DFT results

Compound & System & Theory & Remark & Result \\
\hline
Ge on Ga's site with added H near the interface of Al2O3 on GaN(0001) & 3.5 Å into the GaN from its (0001) gallium-face interface with Al$_2$O$_3$ (interface 1) & hybrid DFT (HSE06) & one site in one model; the passivant doesn't stay bonded at the defect; its depth differs with its charge; not checked against measurements & E$_{bind}$(H) (relative to the isolated atom, ε$_F$ at the VBM of GaN, positive if exothermic) 4.04 eV; binding energy relative to an isolated H atom with the Fermi level at midgap of GaN (positive = bound) 2.43 eV \\
H-decorated O vacancy near the interface of amorphous ZrO$_2$ on amorphous Al$_2$O$_3$ & at a depth of 5.4 Å in amorphous ZrO$_2$ from interface 1 & DFT (r2SCAN) & one site in one model; includes a wider rearrangement of the stack; its depth differs with its charge; not checked against measurements & E$_b$(H) at constant q = 0 (vs. free H atom, E$_b$ > 0 means bound) 3.13 eV; energy released on binding a free H atom, with the Fermi level at the conduction-band minimum of amorphous ZrO$_2$ 3.63 eV \\
C_O with added H near the a-HfO$_2$/a-InGaZnO$_4$ interface & at a depth of 1.0 Å in amorphous InGaZnO$_4$ from interface 2 & HISS & one site in one model; includes a wider rearrangement of the stack; not checked against measurements & E$_b$(H) at constant q = +3 (vs. free H atom, E$_b$ > 0 means bound) 3.83 eV; E$_b$(H) at constant q = +2 (vs. free H atom, E$_b$ > 0 means bound) 2.92 eV; E$_b$(H) at constant q = +1 (vs. free H atom, E$_b$ > 0 means bound) 3.59 eV \\
H-decorated O vacancy near the interface of amorphous HfO$_2$ on amorphous Al$_2$O$_3$ & at a depth of 0.1 Å in amorphous Al$_2$O$_3$ from interface 1 & hybrid DFT (HSE06) & one site in one model; a lower structure may be missing; the passivant doesn't stay bonded at the defect; its depth differs with its charge; not checked against measurements & detachment energy of hydrogen as a free atom when the Fermi level lies at the valence band edge of amorphous HfO$_2$ 5.60 eV; dissociation energy for release of a free H atom, E$_F$ at midgap of a-HfO$_2$ 2.82 eV \\
As vacancy complexed with H near the interface of coherently strained In$_{0.5}$Ga$_{0.5}$As on InP(001) & 0.8 Å deep in In$_{0.5}$Ga$_{0.5}$As, measured from interface 1 & hybrid DFT (HSE06) & one site in one model; its depth differs with its charge; not checked against measurements & E$_b$(H) at constant q = +2 (vs. free H atom, E$_b$ > 0 means bound) 2.94 eV; E$_{bind}$(H) (relative to the isolated atom, ε$_F$ at the VBM of In$_{0.5}$Ga$_{0.5}$As, positive if exothermic) 2.44 eV \\
N_O with added H near the a-HfO$_2$/a-In$_3$GaZn$_2$O$_8$ interface & at a depth of 2.6 Å in amorphous In$_3$GaZn$_2$O$_8$ from interface 1 & hybrid DFT (HSE06) & one site in one model; includes a wider rearrangement of the stack; not checked against measurements & E$_b$(H) at constant q = +2 (vs. free H atom, E$_b$ > 0 means bound) 4.29 eV \\
an O vacancy with added H near the interface of amorphous Al2O3 on amorphous In3GaZn2O8 & 5.2 Å into the amorphous Al2O3 from interface 1 & hybrid DFT (HSE06) & one site in one model; the defect moves or rebonds away from this site; a lower state of another sort isn't counted; a lower structure may be missing; the passivant doesn't stay bonded at the defect; includes a wider rearrangement of the stack; not checked against measurements & dissociation energy for release of a free H atom, E$_F$ at midgap of a-In$_3$GaZn$_2$O$_8$ 4.31 eV; energy released on binding a free H atom, with the Fermi level at the conduction-band minimum of amorphous In$_3$GaZn$_2$O$_8$ 3.18 eV \\
Al on Si's site with added H near the interface of nitrided SiO2 on the polar faces of 4H-SiC & 0.5 Å into the 4H-SiC from interface 1, the Si face, (0001), of 4H-SiC against nitrided SiO2 & hybrid DFT (HSE06) & one site in one model; not checked against measurements & E$_b$(H) at constant q = -1 (vs. free H atom, E$_b$ > 0 means bound) 1.81 eV; binding energy with respect to free atomic hydrogen for a Fermi level at the 4H-SiC conduction-band edge (positive means favourable) 3.21 eV \\
an Al vacancy with added H near the interface of amorphous Al2O3 on amorphous InGaZnO4 & 1.8 Å into the amorphous Al2O3 from interface 1 & hybrid DFT (HSE06) & one site in one model; not checked against measurements & E$_b$(H) at constant q = -1 (vs. free H atom, E$_b$ > 0 means bound) 4.80 eV \\
N_O with added H near the a-Al$_2$O$_3$/a-InGaZn$_4$O$_7$ interface & at a depth of 2.2 Å in amorphous InGaZn$_4$O$_7$ from interface 1 & HISS & one site in one model; includes a wider rearrangement of the stack; the passivant doesn't stay bonded at the defect; not checked against measurements & E$_b$(H) at constant q = +3 (vs. free H atom, E$_b$ > 0 means bound) 3.63 eV \\
B_Si–H near the interface of HfO$_2$/SiO$_2$ on Si$_{0.75}$Ge$_{0.25}$(001) biaxially strained to Si & interface 1 (upper (001) face of Si$_{0.75}$Ge$_{0.25}$ under SiO$_2$), 7.3 Å into Si$_{0.75}$Ge$_{0.25}$ & hybrid DFT (HSE06) & one site in one model; not checked against measurements & E$_b$(H) at constant q = -1 (vs. free H atom, E$_b$ > 0 means bound) 0.88 eV; E$_{bind}$(H) (relative to the isolated atom, ε$_F$ at the VBM of Si$_{0.75}$Ge$_{0.25}$, positive if exothermic) 2.05 eV; binding energy relative to an isolated H atom with the Fermi level at midgap of Si$_{0.75}$Ge$_{0.25}$ (positive = bound) 1.60 eV; E$_{bind}$(H) (isolated-atom reference, exothermic positive, E$_F$ = E$_{CBM}$ of Si$_{0.75}$Ge$_{0.25}$) 1.14 eV \\
an O vacancy with added H near the interface of orthorhombic Hf0.5Zr0.5O2(100) on amorphous SiO2 & 0.3 Å into the orthorhombic Hf0.5Zr0.5O2 from interface 2 & DFT (r2SCAN) & one site in one model; the defect moves or rebonds away from this site; the passivant doesn't stay bonded at the defect; a nearby site is lower; a lower state of another sort isn't counted; includes a wider rearrangement of the stack; its depth differs with its charge; not checked against measurements & binding energy (positive if bound) relative to a free H atom (Fermi level at the VBM of orthorhombic Hf0.5Zr0.5O2) 3.92 eV \\
N vacancy plus H close to the interface between Si$_3$N$_4$ and a polar face of GaN & 3.9 Å into the GaN from its (0001) gallium-face interface with Si$_3$N$_4$ (interface 1) & hybrid DFT (HSE06) & one site in one model; not checked against measurements & E$_b$(H) at constant q = +1 (vs. free H atom, E$_b$ > 0 means bound) 1.39 eV; E$_b$(H) at constant q = 0 (vs. free H atom, E$_b$ > 0 means bound) 2.41 eV; E$_b$(H) at constant q = -1 (vs. free H atom, E$_b$ > 0 means bound) 1.80 eV; E$_{bind}$(H) (isolated-atom reference, exothermic positive, E$_F$ = E$_{CBM}$ of GaN) 2.31 eV \\
P on Si's site with added H near the interface of SiO2 on Si(001) (model 3) & 7.7 Å into the Si from interface 1 & hybrid DFT (HSE06) & one site in one model; the passivant doesn't stay bonded at the defect; not checked against measurements & E$_b$(H) at constant q = 0 (vs. free H atom, E$_b$ > 0 means bound) 1.63 eV; binding energy E$_b$ with respect to a free H atom (E$_F$ at Si mid-gap, E$_b$ > 0 if bound) 1.11 eV; energy gained on binding a free hydrogen atom when the Fermi level lies at the conduction band minimum of silicon 1.63 eV \\